Simulation summary

orthorhombic Ga₃InN₃Sb in Pmm2, +1.6% uniaxial strain along [100] | DFT-PBE | longest Sb bond length in the first coordination shell: 3.315 Å | strain averaged over the two transverse directions: -0.565 %